We ran r2SCAN+U on CuPt$_{2}$RhO$_{6}$ in Cmmm, orthorhombic and found that its density of states at the Fermi energy including spin-orbit interaction is 0.37 per eV per atom.